Computed values

WSi2C3 (Imm2), (100) surface, 6.1 Å film by PBEsol => electronic DOS in a window of about ±0.2 eV centered on the Fermi energy 0.452 states/eV per atom
PdNiAuIn<sub>2</sub> (P3m1) by r2SCAN => electronic DOS in a window of about ±0.2 eV centered on the Fermi energy 0.465 states/eV per atom
(100) YCu<sub>2</sub>Si<sub>2</sub> surface (I4/mmm), 7.9 Å thick film by PBEsol => electronic DOS in a window of about ±0.2 eV centered on the Fermi energy 0.444 states/eV per atom
(001) TaRu<sub>2</sub> surface (I4<sub>1</sub>/amd), 6.0 Å thick film by HSE06 => electronic DOS in a window of about ±0.2 eV centered on the Fermi energy 0.714 states/eV per atom
(110) CaNbRh<sub>2</sub> surface (P4/mmm), 8.9 Å thick film by HSE06 => electronic DOS in a window of about ±0.2 eV centered on the Fermi energy 0.558 states/eV per atom
V5Ir (Cmmm) by HSE06 => electronic DOS in a window of about ±0.2 eV centered on the Fermi energy 0.550 states/eV per atom
Ir<sub>2</sub>CoPt (P4mm) by r2SCAN => electronic DOS in a window of about ±0.2 eV centered on the Fermi energy 0.984 states/eV per atom, ⟨v<sub>F</sub>⟩ 4.055 10⁵ m/s, spin polarization near E<sub>F</sub> -17.99 %, largest single-site spin moment (m<sub>max</sub>) 1.916 Bohr magnetons
MgZrNi<sub>2</sub> (Amm2) by HSE06 => electronic DOS in a window of about ±0.2 eV centered on the Fermi energy 0.523 states/eV per atom, ⟨v<sub>F</sub>⟩ 4.076 10⁵ m/s
Ir4Rh5 (I4/mmm), (110) surface, 11.4 Å film by LDA => electronic DOS in a window of about ±0.2 eV centered on the Fermi energy 1.204 states/eV per atom
(11-20) BaAuGe surface (P-6m2), 8.9 Å thick film by r2SCAN => electronic DOS in a window of about ±0.2 eV centered on the Fermi energy 0.962 states/eV per atom
(100) CoNi<sub>3</sub>Cu<sub>2</sub> surface (Pmn2<sub>1</sub>), 7.4 Å thick film by HSE06 => electronic DOS in a window of about ±0.2 eV centered on the Fermi energy 0.276 states/eV per atom, spin polarization near E<sub>F</sub> 4.09 %, largest single-site spin moment (m<sub>max</sub>) 2.113 Bohr magnetons
Ti<sub>2</sub>MoAu (P4/mmm) by mBEEF => electronic DOS in a window of about ±0.2 eV centered on the Fermi energy 0.764 states/eV per atom, ⟨v<sub>F</sub>⟩ 3.590 10⁵ m/s
CaNi2Cu4 (I4/mmm) by HISS => electronic DOS in a window of about ±0.2 eV centered on the Fermi energy 0.283 states/eV per atom
(110) CdSnBi<sub>2</sub> surface (I-42d), 9.5 Å thick film by r2SCAN+SOC => electronic DOS in a window of about ±0.2 eV centered on the Fermi energy 0.122 states/eV per atom
(0001) Sc<sub>2</sub>Ni<sub>6</sub>Si surface (P-3m1), 21.2 Å thick film by r2SCAN => electronic DOS in a window of about ±0.2 eV centered on the Fermi energy 0.482 states/eV per atom
(111) Pd<sub>6</sub>Zn<sub>2</sub>B surface (Fm-3m), 4.6 Å thick film by WC (remark: doubtful) => electronic DOS in a window of about ±0.2 eV centered on the Fermi energy 0.437 states/eV per atom